DFT results

| Compound | Space group | System | Method | Remark | Result |
|---|---|---|---|---|---|
| Si(001)–SiO₂ interface model 3 | - | Si atom (bonded to 1 O at 1.64 Å and 3 Si at 2.33 to 2.35 Å; 2.9 Å from the defect's centre; 2.4 Å into the Si from the interface) at a regular Si-Si bond with added F (charge 0; spin moment 1 μB; 0.5 Å into the Si from the interface) in a stack | r2SCAN ΔSCF on HSE06 geometries | atoms' shifts narrowly missed their lab check; one small model of the interface; the mean of any spin-split line; the passivant doesn't stay bonded at the defect; the named bond stays whole, and another breaks; the frozen core made Si's shifts 12% too large in test molecules | Si 2p core-level shift relative to the same atom in the defect-free structure 0.05 eV |
| O/TiN(111) (1 ML in bulk-continuation N sites, 1/3 of the O present as OH) | - | C atom (in C2H7N, which has no bond to the surface; bonded to 3 H and N; one of 2 alike) of reacted Sn(NMe2)4 (split into C6H20N3Sn (with H2 from the slab, with no bond to the surface) and C2H7N (with H from the slab, with no bond to the surface)), coverage 1.08 per nm² | r2SCAN on r2SCAN+rVV10 geometries | an idealized termination; other products may be lower | Bader charge on C in the ground state 0.36 e; initial-state ΔBE(C 1s) range across like atoms (max − min) 0.34 eV |
| O vacancy near the interface of SiO₂ on Si-strained Si₀.₇₅Ge₀.₂₅(110) | - | 3.4 Å into the amorphous SiO2 from interface 2, at a site bonded to 2 Si, Fermi level at the VBM of Si0.75Ge0.25, against O2 molecules | HISS | one site in one model; probably a metastable form; not checked against measurements | defect formation energy in charge state +1 6.69 eV |
| amorphous In-Zn-O with In:Zn = 1:5 | - | In atom (neighbours O at 2.03, 2.12, 2.14 and 2.21 Å; nearest metal Zn at 3.01 Å; 1.99 Å from the defect) with the most spin in its sphere at an O vacancy (charge +1; the missing O was bonded to 1 In and 3 Zn; nearest metals Zn at 2.0 Å, In at 2.0 Å, Zn at 2.3 Å, Zn at 2.4 Å and Zn at 3.6 Å) | DFT (r2SCAN) | a learned potential made the glass; this form is never the stable one in HSE06 | atomic s spin population ρs in the PAW sphere 0.034 electrons; p-orbital spin population in the atom's PAW sphere 0.041 electrons; d spin density integrated over the atom's PAW sphere 0.009 electrons |
| Si₃₂C₁₆O₄₈H₃₂ supercell representing OSG (SiCOH) with one CH₂ bridge per three oxygen bridges | - | reaction Si-C + H2O → Si-OH + H-C of one molecule with one Si-C bond, at one 1.84 Å bond picked for a low transition state, with the attacked Si bonded to 2 O and 2 C, and the leaving C to 2 H and 2 Si at angles of 105°, 113° and 122° to the bond | r2SCAN+rVV10 | not checked against measurements; the glass is a bond-switching model | reactant complex energy with respect to the isolated molecule and the empty glass -0.44 eV |
| zinc-blende GaAs | F-43m | B migration by the interstitial mechanism, path: the lowest for long-range travel, charge -1 | hybrid DFT (HSE06) | - | E_mig 0.99 eV |
| ZnS | F-43m | Frank partial of vacancy type, Burgers vector 1/3⟨111⟩, line along ⟨110⟩, fault plane (111), lowest core structure found, dipole array with cores 19 Å apart | DFT (r2SCAN) | not checked against measurements | θ_min at the Zn core 71 °; maximum bond angle at the Zn core 152 °; minimum relative change in atomic Voronoi volume at the Zn core, relative to bulk -8.2 %; maximum Voronoi volumetric strain of an atom at the Zn core, relative to bulk 9.4 % |
| the reaction SiI3CH2CHCH2* → CH2CHCH2* + SiI3* on Ni/Si-terminated NiSi(111) | - | - | harmonic transition-state theory on rev-vdW-DF2 | this method missed its lab check on barriers | 200 °C forward rate constant, log10(k/s⁻¹) 0.9; 300 °C forward rate constant, log10(k/s⁻¹) 3.2; 400 °C forward rate constant, log10(k/s⁻¹) 4.9; common logarithm of the rate constant of the back reaction in s⁻¹ per site, at 300 °C and unit coverages -9.7; log10 of the reactive sticking coefficient at 300 °C -0.6 |
| m-zirconia | - | O interstitial paired with an O interstitial, charge -2 | DFT (r2SCAN) | such values missed their lab check, which had only other elements | initial-state ΔBE(Zr 3d) w.r.t. perfect crystal (one atom at r = 2.3 Å from defect center, 3rd highest value of 3 site types at this r) -0.49 eV; initial-state Zr 3d core-level shift (ΔBE) from pristine bulk for one atom in the shell 2.3 Å from the defect center, ranked 2nd of the shell's 3 site classes by decreasing value -0.31 eV; zirconium 3d initial-state core-level shift (CLS) in binding energy with respect to the pristine crystal, for the one atom with the highest value among 3 inequivalent types 2.3 Å from the center of the defect -0.17 eV; initial-state Zr 3d BE shift vs. pristine bulk (one atom, 2.9 Å from defect center) -0.11 eV; initial-state Zr 3d BE shift vs. pristine bulk (one atom, 4.6 Å from defect center) -0.50 eV |
| clean Cu(111) | - | ordered monolayer of the thiol C10H5F17S (R-SH → RS* + ½ H2, R = 1H,1H,2H,2H-perfluorodecyl), 3.64 molecules per nm², 2 per cell | rev-vdW-DF2 | without the metal adatoms that real thiolates bind | number of gauche torsions along the tails, Ng 1 per cell; average number of bonds to the surface 3 per molecule; average S–Cu bond length (molecule–surface) 2.48 Å |
| wurtzite GaN | P63mc | Ag on Ga's site, charge -2, no free-carrier scattering, averaged over directions | r2SCAN + T-matrix and Boltzmann transport | this method missed its lab check on dopants that give free carriers; the defect's scattering is probably a little low | defect concentration for a 10% reduction in lattice thermal conductivity at room temperature 2.7e+18 cm^-3; defect concentration for a 50% reduction in lattice thermal conductivity at room temperature 5e+19 cm^-3 |
| α-quartz SiO2 | P3221 | C on O's site next to Ge on Si's site, charge -2, C1 symmetry, local vibrational mode: the only one, in a phonon gap | DFT (r2SCAN) | - | proportion of the vibrational mode's kinetic energy localised on the carbon of the defect 0.50; fraction of the mode's kinetic energy on a nearby O atom (larger contribution of 2 such atoms) 0.15; fraction of the mode's kinetic energy on a nearby O atom (smaller contribution of 2 such atoms) 0.10; fraction of the mode's kinetic energy on a nearby Si atom 0.08; squared amplitude of the normalized mass-weighted eigenvector on a Si atom 1.79 Å from the defect C 0.05; angle of the mode eigenvector to the crystallographic c axis at the defect's carbon atom 79 ° |
| otherwise H-passivated (110) surface of Si | - | band of the Si-H stretch of SiH bonded to three Si (2 modes per cell) at the reacting site before the step PH3(g) → PH2* + H* (at two bonded surface atoms (bare Si and bare Si)), 1.3 nm² cell | r2SCAN+rVV10 | not checked against measurements; this method's intensities are noisy on Si and Ge, and weak ones by twofold or more | infrared intensity I⊥ (per cell, field perpendicular to the surface plane) 20 km/mol |
| 2D In₂S₃ monolayer of the α-In₂Se₃ structure type | - | at +4% biaxial strain, relaxed from a polar start, fourfold metal below and sixfold above | DFT (PBEsol) | not checked against measurements | VBM relative to the vacuum level above -7.060 eV; conduction band edge with respect to the vacuum level above the slab -6.165 eV |
| gaseous BH2(tBu) | - | name: (tert-butyl)borane | ωB97X-D3(BJ) | - | distance from the boron centre to a ligand hydrogen atom 1.203 Å; distance from the boron centre to a ligand carbon atom 1.565 Å; θ(C–B–H) 121 °; ∠H–B–H 119 ° |
| gas-phase DEA reaction BClBr + e⁻ → BCl⁻ + Br | - | - | r2SCAN-D4//ωB97X-D3(BJ) | not checked against measurements | minimum energy thermochemically required for the reaction at 0 K 2.96 eV |
| substitutional B atom in the top layer of Mo(111) | - | - | r2SCAN+rVV10 on rescaled rev-vdW-DF2 geometries | the same calculation in rev-vdW-DF2 missed its lab check on pure metals | E_form(B_Mo) with respect to BH₃(g) − 3/2 H₂(g) and solid Mo -1.27 eV; seg. energy (ref. like site at depth 5.2 Å, negative favors this site) -2.68 eV |
| gas-phase reaction Sc(tfac)3 → Sc(tfac)2 + tfac | - | tfac: trifluoroacetylacetonato | a collision-limit estimate on r2SCAN-D4//PBE0-D3(BJ) | not checked against measurements; the functionals disagree widely | log10 k∞ (s⁻¹), upper bound, 200 °C -25.2; log10 k∞ (s⁻¹), upper bound, 300 °C -17.1; log10 k∞ (s⁻¹), upper bound, 400 °C -11.4 |
| amorphous Ga₂O₃ | - | O atom (neighbours Ga at 1.77 Å (which has 4 O), Ga at 1.94 Å (3 O), Ga at 1.95 Å (6 O); 3.23 Å from the defect) at an O vacancy (charge 0; the missing O was bonded to 3 Ga; nearest metals Ga at 1.7 Å, Ga at 1.9 Å, Ga at 3.1 Å, Ga at 3.2 Å and Ga at 3.7 Å) | DFT (r2SCAN) | not checked against measurements; a learned potential made the glass; includes a lasting rearrangement of the glass; with the core hole its sign may differ | O 1s binding energy shift in the initial-state approximation, relative to the O mean in the pristine film -0.77 eV; O 1s binding energy shift in the initial-state approximation, relative to the same atom without the defect -0.75 eV |
| P at the coincidence-site interface joining Mo(001) to TiN(001) | - | one solute atom per 0.79 nm², matched at 8:9 surface cells, rotated by 45°, TiN strained by -0.7% and -0.7% | DFT (r2SCAN) | this method missed its lab check; an idealized interface, with no sites tried inside the TiN | Rice-Wang change in work of separation per solute atom, solute on the TiN fracture surface (negative if embrittling) 2.38 eV; change in work of separation per unit area, solute on the TiN fracture surface 0.48 J m⁻² |
| SiMe3(NEt2) adsorbed on β-Si3N4(0001) with 6.0 NH2 and 6.0 NH per nm² | - | coverage 0.67 per nm², intact | r2SCAN+rVV10 | - | total Bader charge summed over the adsorbate atoms, net of nuclear charge 0.00 e; adsorption-induced vacuum level shift 0.00 eV |
| isolated Cd⁰–Bi⁰ atom pair | - | lowest electronic state found, classical scattering by the repulsive part of the potential, by centre-of-mass energy | scalar-relativistic r2SCAN | not checked against measurements | σMT(E = 100 eV) 5.89 Å²; σMT(E = 300 eV) 3.91 Å²; σMT(E = 1000 eV) 2.26 Å²; σMT(E = 3000 eV) 1.27 Å² |
| cubic diamond (carbon) | - | substitutional O paired with substitutional O, in its lowest form at each charge | hybrid DFT (HSE06) | the spin is unsure | ε(+/0) − Ev 2.20 eV; pressure derivative of the (+1/0) level position above the valence-band maximum 11 meV/GPa; ∂(E_CBM − ε(+1/0))/∂P -6 meV/GPa |
| gas-phase dissociative ionization e⁻ + ReMe4 → ReMe3 + CH3⁺ + 2 e⁻ | - | - | PBE0-D3(BJ)//ωB97X-D3(BJ) | not checked against measurements | minimum energy thermochemically required for the reaction at 0 K 12.73 eV |
| chlorine interstitial defect in amorphous In-Ga-Zn oxide of metal composition In:Ga:Zn = 2:3:1 | - | at a site where it rests at charge -1 as a chloride ion, with Cl bonded to In at 2.62 Å, Ga at 2.66 Å, In at 2.69 Å, In at 2.72 Å, Fermi level at the conduction band minimum, against ½Cl2 | hybrid DFT (HSE06) | a learned potential made the glass; not checked against measurements; one site in one model | formation energy in charge state -1 -0.95 eV |
| surface reaction Al(N(CH₃)₂)Cl₂(ads) → AlCl₂(ads) + N(CH₃)₂(ads) on Al-terminated γ-TiAl(110) | - | - | optB88-vdW//rev-vdW-DF2 | this method puts whole depositions too far uphill | reaction energy with each species adsorbed separately 0.43 eV |
| ZnF₂(110) | - | reaction Zn(OCH3)2* → Zn vacancy + Zn(OCH3)2(g) at a top Zn atom (originally bonded to 5 F), 1.65 nm² cell | r2SCAN+rVV10 | not checked against measurements | ΔE_des of the etch product 4.62 eV |
| a-In–Ga–Zn–O with cation ratio In:Ga:Zn = 5:1:3 | - | O atom (bonded to 1 In and 3 Zn; 3.10 Å from the defect) at an O vacancy holding two H (charge +2; as one H on metal and a hydroxyl; the missing O was bonded to 3 In and 1 Ga; nearest metals Ga at 1.8 Å, In at 2.3 Å, In at 2.3 Å, In at 2.3 Å and In at 3.5 Å) | DFT (r2SCAN) | not checked against measurements; a learned potential made the glass; without the cell's charged background, about 0.2 eV higher per unit of positive charge; with the core hole its sign may differ | O 1s binding energy shift in the initial-state approximation, relative to the O mean in the pristine film 0.57 eV; O 1s binding energy shift in the initial-state approximation, relative to the same atom without the defect 0.07 eV |
| amorphous In-Ga-Zn oxide (In:Ga:Zn = 1:1:2) | - | In atom (with a share of the trapped electrons; neighbours O at 2.20, 2.21, 2.31, 2.34 and 2.39 Å; nearest metal Zn at 2.95 Å; 2.98 Å from the defect) at interstitial H (charge -1; as a hydroxyl; nearest metals Zn at 2.4 Å, Zn at 2.4 Å, Zn at 2.5 Å, Ga at 2.8 Å and In at 3.0 Å) | DFT (r2SCAN) | a learned potential made the glass; it may ionize in a larger cell; metals trap two of the electrons, and in HSE06 such forms are almost never as stable as charge +1 | additional s electron count in the atom's sphere compared with its defect-free value 0.09 |
| amorphous In₂O₃ | - | - | r2SCAN on r2SCAN+rVV10 cells | a learned potential made the glass | static dielectric constant 15.25; electronic dielectric constant 4.40 |
| gas-phase dissociation Hacnac⁻ → CH3C(O)CHC(CH3)NH + CH3⁻ | - | parent molecule: 4-methylamino-3-penten-2-one | ωB97M-V//ωB97X-D3(BJ) | not checked against measurements; more diffuse functions might bind the anion more; the ion is at best metastable; a dipole-bound anion wouldn't show in this basis | D(0 K) 2.88 eV |
| single Cu atom adsorbed on monolayer 1T-HfS₂ | - | - | rev-vdW-DF2 | the same calculation in r2SCAN+rVV10 missed its lab check on barriers | activation energy for adatom hopping along the easiest direction 0.453 eV |